Within r²SCAN, Li2Si (space group R-3m) is found to have a formation energy of -0.23 eV/atom.